Calculated properties

When Mg-site Ir in MgAl2O4 spinel is calculated with DD-RSH-CAM (remark: this charge state isn't settled), the dNN(Ir–O) at q = +5 is 1.77 angstrom and the displacement of Ir from the lattice site in charge state +5 is 0.01 angstrom.
When Te-site Ir in α-TeO2 (#92) is calculated with HSE06, the dNN(Ir–O) at q = -5 is 2.04 angstrom and the displacement of Ir from the lattice site in charge state -5 is 0.76 angstrom.
We ran DD-RSH-CAM on Ga-site Ir in corundum-type Ga2O3 and found that its dNN(Ir–O) at q = +4 is 1.82 angstrom, its displacement of Ir from the lattice site in charge state +4 is 0.21 angstrom, its dNN(Ir–O) at q = +3 is 1.85 angstrom, its displacement of Ir from the lattice site in charge state +3 is 0.14 angstrom, its dNN(Ir–O) at q = +2 is 1.85 angstrom and its displacement of Ir from the lattice site in charge state +2 is 0.15 angstrom.